formula, space group, case, method, remark, result
rhombohedral Al4C3, -, under +2.25% shear between [0001] and [11-20], LDA, doubtful, me* 0.36 m_e
Mn2Fe3Co2Pt, C2/m, -, PET-OMat-S (machine-learned potential), -, G_VRH 75.14 GPa; VRH Young's modulus 193.5 GPa; ν_VRH 0.288; polycrystalline longitudinal sound velocity 5.084 km/s; isotropic aggregate VS 2.775 km/s; Debye temperature ΘD from the average sound velocity 396.4 K
MgCu4P2, R-3m, -1% uniaxial strain along [11-20], PBEsol, -, "DOS near EF (about ±0.2 eV) 0.157 states/eV per atom; strain energy 0.391 meV per atom; uniaxial stress (+ tensile, − compressive) -0.800 GPa"
TaB12, Fm-3m, -, BEEF-vdW, -, ν_VRH 0.206; polycrystalline longitudinal sound velocity 9.601 km/s; isotropic aggregate VS 5.844 km/s; Debye temperature ΘD from the average sound velocity 977.8 K
Zr2TiPtS8, P2/m, +1.2% uniaxial strain along [010], HSE06+D3, -, distance from titanium to the furthest atom in its first coordination sphere 2.458 Å; mean lateral strain ε_lat -0.228 %
AsOF, P21, initialized in the P21 phase, rev-vdW-DF2, -, formation energy -1.70 eV/atom
TiCo4Pt, F-43m, "-1.5% (111) biaxial strain, out-of-plane dimension fixed", SevenNet-l3i5 (machine-learned potential), -, "strain energy 3.300 meV per atom; average in-plane normal stress (+ tensile, − compressive) -5.840 GPa"
ordered PbS0.5Te0.5, R3m, "R3m chemical order, 38% hetero-pairs", PET-OMAD-S (machine-learned potential), -, total energy with respect to the R-3m configuration with 25% unlike-atom pairs -0.897 meV per atom